crystal & space group & method & result \\
\hline
La6As5S & C2/m & r2SCAN+rVV10 & lightness (L*) 63; redness (a*) 2; b* 2; C*_ab 3 \\
Al6Ga12Mo & R-3 & r²SCAN & occupation n_4d per Mo atom 5.7; centroid of the occupied Mo 4d PDOS (E_F = 0) -2.54 eV; occupation n_4s per Ga atom 1.1; centroid of the occupied Ga 4s PDOS (E_F = 0) -6.18 eV; occupation n_4p per Ga atom 2.0; centroid of the occupied Ga 4p PDOS (E_F = 0) -4.00 eV \\
RhScSr2O6 & Fm-3m & r²SCAN & B/G 1.83; longitudinal elastic wave velocity (v_l) 7.20 km s⁻¹; shear wave velocity 4.05 km s⁻¹; mean sound velocity v_m 4.51 km s⁻¹; Debye temperature T_D 576 K; minimum phonon thermal conductivity 1.6 W m⁻¹ K⁻¹ \\
Al4RuSc & Pmma & r²SCAN & Ru quadrupolar coupling magnitude 24.2 MHz; max. NQR freq. (Ru) 6.82 MHz \\